Crystal, Symmetry, Case, Theory, Remark, Result
ordered Ga0.25Al0.75P, P-43m, "Fe_Ga defect, atomically ordered alloy, growth limit most favourable to defect formation, iron and gallium chemical potentials of -0.51 and -0.66 eV, respectively, measured from the elements", r2SCAN with HSE06 band edges, not converged with the cell's size; not checked against measurements, "formation energy (charge +1, Fermi level at VBM) 1.57 eV"
Ir interstitial in a-ZrSiO4, -, "q = +1, EF = Eg/2 above the VBM, average of the lowest-energy sites of all cells", r2SCAN+rVV10 on r2SCAN geometries, not checked against measurements; a learned potential made the glass, solution energy referenced to bulk Ir 2.72 eV; formation energy with μ_Ir set to the energy of an isolated Ir atom -4.85 eV
Si, -, "(Au_Si–Ge_Si) defect complex, charge +1, spin 1, about Cs symmetry, nucleus: Si with 4 Si at 2.35 to 2.36 Å, 5.95 Å from the atom with the most spin, mean of 2 alike", HSE06 hybrid DFT, the ground state is unsure; the isotropic part lacks core polarization, Si-29 contact hyperfine constant -9.21 MHz; axial component b of the ²⁹Si hyperfine tensor (A∥ = a + 2b) -2.42 MHz
bilayer of GaSe-type GaInS2 (S-In-Ga-S from the bottom) on GaSe in AbbA CaaC stacking, -, "sites labeled bottom to top, uppercase for anions and lowercase for cations, strained to the same lattice parameter", optB86b-vdW, not checked against measurements, theoretical band-gap energy 1.10 eV
amorphous In-Zn-O with In:Zn = 2:1, -, "O atom (bonded to 2 In and 2 Zn; to 3 In and 2 Zn without the defect; 2.98 Å from the defect) at an O vacancy (charge 0; the missing O was bonded to 3 In; nearest metals In at 1.7 Å, In at 2.3 Å, In at 2.5 Å, In at 3.0 Å and In at 3.2 Å)", r2SCAN meta-GGA, not checked against measurements; a learned potential made the glass; the structure isn't a minimum in HSE06; with the core hole its sign may differ, initial-state contribution to the O 1s binding energy shift from the average over O atoms in the defect-free film -0.03 eV; defect-induced initial-state shift in the O 1s binding energy of the same atom -0.25 eV
amorphous In-Ga-O with In:Ga = 1:1, -, "O atom (bonded to 2 In and 1 Ga at 1.88 to 2.32 Å), pristine structure from quench run 7", r2SCAN with semicore states, such values missed their lab check; a learned potential made the glass, ¹⁷O QCC (C_Q) 7.24 MHz
elementary step Ir(CH2CHCH2)3* → Ir(CH2CHCH2)2(CH2CCH2)* + H* on NH-covered Ir(111) with 3.7 preadsorbed NH per nm², -, A = 1.61 nm², rev-vdW-DF2, "counts from the reactant's rearranged layer; the top may be too high, as its layer is in a higher form than the reactant's; the search may have missed a lower arrangement of the layer; the barrier may be too low, as DFT didn't follow the whole path", "TS C···H distance (bond cleavage) 1.38 Å; ν_imag of the transition state (magnitude, slab frozen) 47 cm-1; Bader charge on the adsorbate in the transition state (net) -0.11 e; E_ZPE(TS) − E_ZPE(IS) -0.10 eV"
amorphous phase of In-Ga-Zn-O with 3:1:1 cation stoichiometry, -, "O atom (neighbours Ga at 1.86 Å (which has 4 O), Ga at 2.09 Å (4 O), In at 2.17 Å (6 O), In at 2.33 Å (6 O); 2.36 Å from the defect) at an O vacancy (charge 0; the missing O was bonded to 1 In and 2 Ga; nearest metals In at 1.5 Å, Ga at 1.6 Å, Ga at 2.4 Å, Zn at 2.7 Å and In at 3.4 Å), smeared by 1 eV, energy axis anchored to the peak position measured for ZnO", r2SCAN with a full core hole, not checked against measurements; a learned potential made the glass, oxygen K-edge photoabsorption cross section at peak 1 of 2 1.18 Mb; cross section at the 2nd of 2 maxima in the O K-edge NEXAFS 1.09 Mb
gaseous RuH(hfac)(CO)2, -, name: dicarbonyl(hexafluoroacetylacetonato)hydridoruthenium, r2SCAN-D4//ωB97X-D3(BJ), not checked against measurements, IE_v 9.19 eV; adiabatic IP 9.07 eV; EA_v 1.57 eV; adiabatic EA 2.09 eV; anion VDE 2.36 eV
t-ZrO2:Ga (P42/nmc) with 12.5% Ga on the cation sublattice and 3.12% charge-compensating V_O on the O sublattice, -, "lattice-matched to the polar phase's (111) plane under 0% biaxial strain, own minimum-energy orientation, cation disorder from a single Zr28Ga4O62 SQS", r2SCAN+rVV10, "not checked against measurements; the tetragonal cell is distorted, and is tetragonal only on average", shortest lattice parameter of the pseudocubic cell 5.069 Å; intermediate-length cell edge in the pseudocubic setting 5.098 Å; length of the longest pseudocubic cell edge 5.189 Å
In dangling bond (backed by two P and one O) with Si in place of the In near the interface of HfO2 on In-terminated InP(001), -, "bottom cation-terminated (001) InP/HfO2 interface #2, site 1.0 Å into InP", HSE06 hybrid DFT, one site in one model, "net spin polarization N↑ − N↓ in charge state +2 0.00 μ_B; shortest interatomic distance from the Si atom to a bonded neighbour, O, charge state +2 1.628 Å; Q(Si) from IAO analysis, charge state +2 1.17 e"
bare (110)-oriented GaSb substrate, -, "etch step *SbH2 + *SbH → *Sb + SbH3(g) (SbH3 forming from SbH2 and a neighbouring SbH; once the site has reacted with 3 HBr), in-plane cell area of 1.58 nm²", r2SCAN+rVV10, the path doesn't form the gaseous product; charges from the smooth valence density, net Bader charge on the H atom involved in the reaction at the transition state -0.34 e